formation of cyclo[C(CH2CH3)CH2CH2CH2CHCH]* and H* from cyclo[C(CH2CH3)CH2CH2CH2CH2CH]* on the Mo(321) facet by harmonic transition-state theory on RPBE//rev-vdW-DF2 => decadic logarithm of the forward rate coefficient in s⁻¹ at 200 °C 11.0, decadic logarithm of the forward rate coefficient in s⁻¹ at 300 °C 11.4, decadic logarithm of the forward rate coefficient in s⁻¹ at 400 °C 11.7, log10 of the reverse rate constant in s⁻¹ at 300 °C, per site at unit coverages 2.7, common logarithm of the reaction probability per molecule striking the surface from the gas at 300 °C -3.9
the reaction Ti(NH3)(Cp)* → Ti(Cp)* + NH3* on N/Ti-terminated TiN(100) by harmonic transition-state theory on r2SCAN+rVV10//rev-vdW-DF2 (remark: the same calculation in rev-vdW-DF2 missed its lab check on barriers; the saddle has no imaginary mode on a rigid slab) => decadic logarithm of the forward rate coefficient in s⁻¹ at 200 °C 8.4, decadic logarithm of the forward rate coefficient in s⁻¹ at 300 °C 9.2, decadic logarithm of the forward rate coefficient in s⁻¹ at 400 °C 9.8, log10 of the reverse rate constant in s⁻¹ at 300 °C, per site at unit coverages 9.2